Computed values

* CoCl2·H2O (Pna21): r2SCAN+U+rVV10 largest spin moment within a sphere 2.55 μB, mean spin splitting in the top 1 eV of filled states 0.007 eV, mean spin splitting in the bottom 1 eV of empty states 0.00 eV, best other order less best altermagnet 0.1 meV per magnetic atom